## orthorhombic perovskite BaTiO3, +2.4% (001) biaxial strain
rigid-ion Morse (force field) results
remark: doubtful
energy relative to the unstrained cell: 15.22 meV/atom
mean in-plane stress, positive in tension: 7.621 GPa